Computed values

When Cd6S5Se (P-3m1) is calculated with r²SCAN (remark: without LO-TO splitting), the highest zone-center phonon is 274 cm⁻¹.

When orthorhombic BaSi₆N₈O (Imm2) ((001) biaxial strain, ε∥ = -3.6%, ε⊥ = 0) is calculated with PBEsol (remark: without LO-TO splitting), the highest zone-center phonon is 1198 cm⁻¹.

We ran r²SCAN on rhombohedral WNi₄ (R3̄m) (same cell size and shape as WPd₄) (remark: without LO-TO splitting) and found that its highest zone-center phonon is 130 cm⁻¹.

When monoclinic HgZn₂CdSSe₃ (Cm) (-0.75% (001) biaxial strain) is calculated with HSE06 (remark: without LO-TO splitting), the highest zone-center phonon is 272 cm⁻¹.